Simulation summary

Within HISS, monoclinic Au2Pd2Lu in C2/m, monoclinic (remark: doubtful: it includes the strain energy of another functional's geometry) is found to have an enthalpy of mixing ΔH_mix from the I4/m end members LuPd4 and LuAu4 of -38.05 meV per atom.